Computed values

formula; system; functional; remark; Arrhenius activation energy of the surface reaction starting from the adsorbed state at 250 °C [eV]; log10 of the attempt frequency for reaction from the adsorbed state in s⁻¹ at 250 °C; log10 k_fwd (k_fwd in s⁻¹, adsorbed reactant) at 250 °C; lg(k_rev/s⁻¹), T = 250 °C; log10 of the site-normalized forward reaction rate in s⁻¹ at 250 °C, treating the reaction as irreversible
amorphous Si₃N₄ surface with 4.3 NH₂ nm⁻² and 4.3 NH nm⁻²; reaction PH3 → PH2* + H* (with the H going to the surface's N, opening one of the surface's Si-N bonds), surface cell area 1.16 nm², p = 10 Pa; transition-state theory on r2SCAN+rVV10; "this method missed its lab check on sticking probabilities; an unconfirmed saddle; its edge-sharing tetrahedra may be unusually reactive; one patch of a glass that a learned potential made; the saddle may be that of another motion; the slab has a lower form; with estimated vibrations"; 1.03; 10.9; 1.1; 5.6; -7.1